Calculated properties

formula; space group; system; method; electron work function [eV]
OsTa4; R-3m; (01-15) face; DFT (r2SCAN); 4.75
LaGe; Pnma; (210) surface; DFT (r2SCAN); 3.19
Si5V6; Ibam; (101) face; DFT (r2SCAN); 4.28
ErPRh; Pnma; (210) face; DFT (r2SCAN); 3.86
Rh2Sc3Y2; C2/c; (110) face; DFT (r2SCAN); 2.93
LaRh4Bi12; Im-3; (110) surface; r2SCAN+rVV10; 4.26
Cu4FeSe4; I-42m; (103) face; DFT (r2SCAN); 5.46
AlIr3Pr2; R-3m; (01-15) face; DFT (r2SCAN); 3.25
Hf8RuTe6; Pmmn; (001) surface; DFT (r2SCAN); 3.64
Pr2ErSi2; P4/mbm; (201) surface; DFT (r2SCAN); 3.40
ThAl2; P6/mmm; (11-22) surface; DFT (LDA); 4.02
N2Zr5; C2/c; (110) face; DFT (r2SCAN); 3.43